{"compound": "ScTm₂Tl₃S₆", "space_group": "C2/m", "method": "r²SCAN shifted to the HSE06 gap", "refractive index extrapolated to infinite wavelength": 2.63, "ion-clamped dielectric constant": 6.89, "optical constant n at 589 nm": 2.83, "birefringence in the long-wavelength limit": 0.107, "birefringence at a wavelength of 589 nm": 0.140, "photon energy hν at the 1 per micron onset of direct absorption [eV]": 3.04}